1. SrCaMo₂O₈ (space group I4̄): r²SCAN formation energy -2.76 eV per atom
2. ZrRuPtZn (space group Pmmm): rev-vdW-DF2 formation energy -0.67 eV per atom
3. MgZrCd (space group P4/nmm): HSE06 (remark: doubtful: it includes the strain energy of another functional's geometry) formation energy -0.11 eV per atom
4. Y₂PdNiAl₄ (space group Amm2): PBEsol formation energy -0.73 eV per atom
5. Pb3Ge5 (space group Pmm2): SevenNet-l3i5 (machine-learned potential) formation energy 0.15 eV per atom
6. Cu₄AlGaS₆ (space group Cm): HSE06 formation energy -0.60 eV per atom
7. CaLaNiCu (space group Amm2): HSE06 formation energy -0.17 eV per atom
8. MgZn3S2Se2 (space group R3m): MACE-MPA-0 (machine-learned potential) formation energy -0.90 eV per atom
9. CuZnScSe₃ (space group Cm): PET-OMat-S+D3(BJ) (machine-learned potential) formation energy -0.80 eV per atom
10. Ag₂B (space group P6₃/mmc): rMS-RPBEl formation energy 0.71 eV per atom
11. Y₆Zn₂AlIn₃ (space group I4mm): PET-MAD-S 1.6 (machine-learned potential) formation energy -0.53 eV per atom
12. RbGaF₄ (space group P4/mmm): r²SCAN formation energy -3.01 eV per atom